At the r2SCAN+rVV10 level, Br1 Cl2 K1 Sc1 (Cmcm, No. 63) shows a transparency bandwidth above the lowest plasmon energy of 3.78 eV, a hyperbolic bandwidth of 1.42 eV, a chroma of 14, a lightness index L* of 32, an a* (+ red, − green) of 13 and a b* of 4.